* TeOF2 [P21]: r2SCAN+rVV10 formation enthalpy -1.87 eV/atom
* (ScxGd1−x)2O3 (x = 0.75) [Ia-3], chemically disordered alloy: r²SCAN formation enthalpy -3.79 eV/atom
* Ca3GeO0.25N0.75 [Pm-3m], chemically disordered alloy: r²SCAN formation enthalpy -1.09 eV/atom
* Ba2GeAs2 [P21/c]: r2SCAN+rVV10 formation enthalpy -1.11 eV/atom
* Au1−xRhx (x = 0.254) [Fm-3m], chemically disordered alloy: r²SCAN formation enthalpy 0.11 eV/atom
* (TixZr1−x)2InN (x = 0.75) [P63/mmc], chemically disordered alloy: r²SCAN formation enthalpy -1.19 eV/atom
* Cu2ZnSi0.25Sn0.75S4 [Pmn21], chemically disordered alloy: r²SCAN formation enthalpy -0.59 eV/atom
* FeTe2O5Br [P21/c]: r2SCAN+U+rVV10 formation enthalpy -1.22 eV/atom
* GexSn1−xS (x = 0.625) [Pnma], chemically disordered alloy: r2SCAN+rVV10 formation enthalpy -0.36 eV/atom
* ordered Cd0.5Zn0.5Se [P-4m2]: r2SCAN+rVV10 formation enthalpy -0.76 eV/atom
* SrMo0.25Ru0.75O3 [Pm-3m], random alloy: r2SCAN+U formation enthalpy -2.26 eV/atom
* bixbyite Sc2O3: r²SCAN formation enthalpy -3.86 eV/atom [expt.: formation enthalpy -1906.7 kJ/mol (298 K)]
* Ag2MgGeS4 [I-4]: r²SCAN formation enthalpy -0.65 eV/atom
* Th2Re2Si2C [C2/m]: r²SCAN formation enthalpy -0.66 eV/atom
* Ag2Mn3V3O12 [C2/c]: r2SCAN+U formation enthalpy -1.99 eV/atom
* NbAs2 [C2/m]: r²SCAN formation enthalpy -0.61 eV/atom
* Hf2Zr2C3 [C2/m]: r²SCAN formation enthalpy -0.95 eV/atom
* MgxZn1−xTe (x = 0.111) [F-43m], chemically disordered alloy: r2SCAN+rVV10 formation enthalpy -0.58 eV/atom
* Ti2GaN [P63/mmc]: r²SCAN formation enthalpy -1.33 eV/atom
* LaLu0.5Sc0.5O3 [Pnma], random alloy: r²SCAN formation enthalpy -3.80 eV/atom
* Bi2O2(SeO4) [Ccce]: r²SCAN formation enthalpy -1.09 eV/atom
* WxZr1−xS2 (x = 0.85) [R3m], chemically disordered alloy: r2SCAN+rVV10 formation enthalpy -0.97 eV/atom
* Ba3TiO5 [I4/mcm]: r²SCAN formation enthalpy -3.18 eV/atom
* MgxPt1−xS (x = 0.633) [Fm-3m], chemically disordered alloy: r²SCAN (remark: The cell didn't keep the structure that is given, since its atoms moved up to 2.1 Å from their sites and it was strained by 6%, so its values are those of a distorted form) formation enthalpy -1.03 eV/atom
* pyrochlore La2Hf2O7 [Fd-3m]: r²SCAN formation enthalpy -3.85 eV/atom
* AsS2 [P21]: r2SCAN+rVV10 formation enthalpy -0.12 eV/atom
* ZrxMo1−xS2 (x = 0.619) [P-3m1], chemically disordered alloy: r2SCAN+rVV10 formation enthalpy -1.34 eV/atom
* Al3.5In0.5C3 [R-3m], chemically disordered alloy: r²SCAN formation enthalpy -0.03 eV/atom
* Fe0.5Al0.5BO3 [R-3c], random alloy: r2SCAN+U formation enthalpy -2.61 eV/atom
* CoInCl6 [C2]: r2SCAN+U+rVV10 formation enthalpy -1.03 eV/atom
* Fe2VSe4 [Cm]: r2SCAN+rVV10 formation enthalpy -0.52 eV/atom
* MgP2O6 [C2/c]: r²SCAN formation enthalpy -2.59 eV/atom